{"compound": "Zn0.943Sn0.057Se", "space_group": "F-43m", "system": "random alloy", "method": "DFT (r2SCAN)", "formation energy per atom [eV/atom]": -0.79}
{"compound": "In4Sn3O12", "space_group": "P1", "system": "Al_Sn, site 1a at 0.4 0.69 0.86", "method": "r2SCAN with HSE06 band edges", "unpaired electron count at charge +3": 0.00, "unpaired electron count at charge +2": 1, "unpaired electron count at charge +1": 0.00, "unpaired electron count at charge 0": 1, "unpaired electron count at charge -1": 0.00}